Simulation summary

Rh₅NiCe₂B₂ (I4/mmm) by PBEsol+SOC => magnetic moment 0.08 μ_B/atom